Computed values

r²SCAN+rVV10 gives orthorhombic BaCl2 in Pnma a calculated smallest direct band-gap energy E_g,dir of 5.44 eV. r2SCAN meta-GGA predicts that cubic TbFe4P12 in Im-3 has an imaginary dielectric function ε_2 (interband only) at 3 eV of 17 and an imaginary dielectric function ε_2 (interband only) at 5 eV of 20. r2SCAN meta-GGA predicts that Np(BF4)3 in P63/m has a formation energy per atom of -3.35 eV atom⁻¹. r²SCAN+rVV10 predicts that trigonal Cs3RbTl2H6 in P-3m1 has a thallium 6p occupation number per atom of 1.9, a VBM-referenced center of mass of the occupied Tl 6p partial DOS of -1.62 eV, a hydrogen 1s occupation number per atom of 1.3 and a VBM-referenced center of mass of the occupied H 1s partial DOS of -2.64 eV. r²SCAN+rVV10 predicts that rhombohedral BaSrCuGe in R3m has a C11 of 51.6 GPa, a C12 of 8.7 GPa, a C13 of 6.2 GPa, a C33 of 39.3 GPa, a C44 of 2.1 GPa and a C14 of 1.7 GPa. r2SCAN meta-GGA predicts that orthorhombic RbH2AsO4 has a b-axis electron effective mass of 0.51 m0, an electron effective mass along a of 0.51 m0 and a c-axis electron effective mass of 0.58 m0. r²SCAN+rVV10 shifted to the HSE06 gap predicts that orthorhombic BaTb2Te4 in Pnma (remark: 4f levels left out) has a calculated blueshift of the absorption onset from the bandgap of 0.74 eV, a direct optical absorption onset E_onset at 10 μm⁻¹ of 2.66 eV, a direct absorption coefficient at 589 nm of 1.1 per μm and an ideal PCE at 0.5 μm absorber thickness (direct transitions only) of 14.7 %. r²SCAN+U+rVV10 predicts that triclinic RbLiCuBr4 in P-1 has a ⟨q_Bader⟩(Rb) of 0.87 e, a ⟨q_Bader⟩(Li) of 0.91 e, a ⟨q_Bader⟩(Cu) of 0.75 e and a ⟨q_Bader⟩(Br) of -0.63 e. r²SCAN+U gives FeSc2PuO8 in Cmmm a shortest Fe–O distance of 1.94 Å, a shortest Pu–O distance of 1.97 Å and a shortest Sc–O distance of 2.02 Å. r²SCAN+rVV10 predicts that orthorhombic Sr2OIF in Cmme has a B_0 of 33 GPa. r2SCAN meta-GGA gives rhombohedral Mo2C in R-3m a shortest Mo–C distance of 2.11 Å. r²SCAN+U gives rhombohedral Fr2RbV3F12 in R-3 a volume magnetization μ_0M of 0.22 T.